First-principles data

MS2 gives orthorhombic GaBNSb (space group Pmn21, orthorhombic) a formation energy of 0.05 eV per atom.